Calculated properties

- Hf2PtS4Se2 (C2/m, #12): DFT-r2SCAN (remark: doubtful: it includes the strain energy of another functional's geometry) E_form -1.29 eV/atom
- TaNbSb2 (Pmm2): DFT-PBEsol E_form -0.11 eV/atom
- Hf4PtPd (P4/mmm, #123): DFT-PBEsol E_form -0.64 eV/atom
- Ni2Al3 (P6_3/mmc, #194): DFT-PBEsol E_form -0.34 eV/atom [experiment: Ni2Al3 (hexagonal, P-3m1): formation enthalpy = -282.4 kJ/mol (298 K)]
- Hf4CO3 (P4/mmm, #123): LAK E_form -1.91 eV/atom
- Zn7P (Fm-3m, #225): DFT-r2SCAN E_form 0.11 eV/atom
- TaRh (P2_1/m, #11): DFT-PBEsol E_form -0.47 eV/atom
- SnMn2S6 (P-3m1, #164): rVV10 E_form -0.59 eV/atom
- Ta3Rh5 (Cmmm, #65): TM E_form -0.51 eV/atom
- WPt2 (I4/mmm, #139): PET-MAD-S 1.6 (machine-learned potential) E_form -0.22 eV/atom
- Sr2Au2SSeF2 (P4mm, #99): SevenNet-l3i5 (machine-learned potential) E_form -1.85 eV/atom
- SrCuPtSn2 (I-4m2, #119): DFT-r2SCAN E_form -0.55 eV/atom
- InAl3As4 (I-42m): DFT-r2SCAN E_form -0.57 eV/atom
- Be3Cd2Zn2Se7 (R3m, #160): DFT-r2SCAN E_form -0.77 eV/atom
- Pt4S2SeOTe4 (Cm, #8): DFT-HSE06 (remark: doubtful: it includes the strain energy of another functional's geometry) E_form -0.33 eV/atom
- TaNi6Cd (P4/mmm, #123): rev-vdW-DF2 E_form -0.19 eV/atom
- CrFe2Ir9 (P-3m1): DFT-PBEsol E_form -0.08 eV/atom
- WVN (C2/m, #12): BLYP (remark: doubtful: it includes the strain energy of another functional's geometry) E_form -0.38 eV/atom
- ordered Sc0.5Ga0.5N (Pmmn, #59): WC (remark: doubtful: it includes the strain energy of another functional's geometry) E_form -1.09 eV/atom
- AgAuSn (R-3m, #166): DFT-HSE06 (remark: doubtful: it includes the strain energy of another functional's geometry) E_form -0.03 eV/atom
- NbOClBr2 (C2, #5): DFT (LDA) (remark: doubtful: it includes the strain energy of another functional's geometry) E_form -1.82 eV/atom
- ordered Sn0.625Si0.375 (Amm2, #38): DFT (LDA) E_form 0.13 eV/atom
- Hf2As3S (P4mm, #99): DFT-PBEsol E_form -0.96 eV/atom
- Sc2Pd3In2 (R-3m): r2SCAN+SOC E_form -0.80 eV/atom
- VIr3 (P6_3/mmc, #194): DFT (LDA) (remark: doubtful: it includes the strain energy of another functional's geometry) E_form -0.52 eV/atom
- HgSn4Se5 (I4/m): DFT-PBEsol E_form -0.37 eV/atom
- TaAu (P4/nmm, #129), 4/4 superlattice: rMS-RPBEl E_form -0.11 eV/atom
- Y2B2O4SeS (Cm, #8): r2SCAN+D3(BJ) E_form -2.76 eV/atom
- LaTeF (P-6m2, #187): DFT-PBEsol E_form -2.77 eV/atom
- BaSrAlGe (Amm2, #38): DFT-PBEsol E_form -0.44 eV/atom
- SrNa6F8 (R-3, #148): DFT-PBEsol E_form -2.86 eV/atom
- ordered Hf1.5Ti0.5Sn (Fmm2, #42): rev-vdW-DF2 E_form -0.14 eV/atom